formula; space group; case; method; remark; result
ordered Hf0.5Zr0.5O2; Pc, no. 7; vacancy–N complex (Va_O–N_O), compositionally ordered alloy; HSE06; a level of N_O–v_O may be missing; "pairing energy for N_O (q = +1) + Va_O (q = +2) -> (N_O–Va_O) (q = +3) (> 0 is attractive) 0.69 eV; pairing energy for N_O (q = -1) + Va_O (q = +2) -> (N_O–Va_O) (q = +1) (> 0 is attractive) 0.67 eV; pairing energy for N_O (q = -1) + Va_O (q = +1) -> (N_O–Va_O) (q = 0) (> 0 is attractive) 0.39 eV; pairing energy for N_O (q = -1) + Va_O (q = 0) -> (N_O–Va_O) (q = -1) (> 0 is attractive) 0.16 eV; pairing energy for N_O (q = -1) + Va_O (q = -1) -> (N_O–Va_O) (q = -2) (> 0 is attractive) -0.05 eV; pairing energy for N_O (q = -1) + Va_O (q = -2) -> (N_O–Va_O) (q = -3) (> 0 is attractive) -0.10 eV"
bixbyite In2O3; Ia-3; Sn on In's site next to Zn on In's site; r²SCAN; -; "pairing energy for Sn_In (q = +1) + Zn_In (q = 0) -> (Sn_In–Zn_In) (q = +1) (> 0 is attractive) 0.13 eV; pairing energy for Sn_In (q = +1) + Zn_In (q = -1) -> (Sn_In–Zn_In) (q = 0) (> 0 is attractive) 0.47 eV"